Br2Fr2IK (space group C2/m) / mBEEF (remark: doubtful: it includes the strain energy of another functional's geometry) / excess enthalpy over a mechanical mixture of P-3m1 Fr2KI3 and P-3m1 Fr2KBr3: 6.083 meV per atom